Computed values

[rev-vdW-DF2] Ni(EtCp)2 adsorbed on Al-terminated NiAl(100): zero-point energy change on adsorption = -0.03 eV, net Bader charge on the adsorbate = -1.42 e, work function change on adsorption (one adsorbate per 1.49 nm²) = -0.32 eV, highest harmonic wavenumber of the adsorbate = 3149 cm-1
[RPBE//rev-vdW-DF2] CF2C(O)CC(CF)O adsorbed on Al/Cu-terminated η2-CuAl(001) (axes b < c < a) (remark: the same calculation in rev-vdW-DF2 missed its lab check; some starts fell apart, so it may be short-lived): formation energy (against H2O(g), CH4(g), HF(g) and H2(g)) = 11.07 eV
[r2SCAN on HSE06 geometries] m-HfO2, Sn on the Hf site complexed with Sc on the Hf site, charge 0, spin 1/2, about C1 symmetry, nucleus: Sn with 7 O at 2.03 to 2.42 Å, part of the defect, 5.83 Å from the atom with the most spin: net spin on the atom (in its Voronoi cell) = 0.000 electrons
[PBEsol on r2SCAN geometries] AuAl2 in Fm-3m, Ge migration by the vacancy mechanism, on Al's site, paired with a vacancy of Al (remark: the same calculation in r2SCAN missed its lab check): activation energy of diffusion at a fixed vacancy concentration = 0.73 eV